When AlWCAs [P3m1] is calculated with PBEsol, the resistivity times mean free path, ρλ (mean over directions) is 8.296 10⁻¹⁶ Ω m², the resistivity times mean free path, ρλ (in the basal plane) is 12.84 10⁻¹⁶ Ω m², the resistivity times mean free path, ρλ (along c) is 4.859 10⁻¹⁶ Ω m², the Poisson's ratio (Hill average) is 0.366, the longitudinal speed of sound in a polycrystal is 5.111 km/s and the transverse speed of sound in a polycrystal is 2.349 km/s.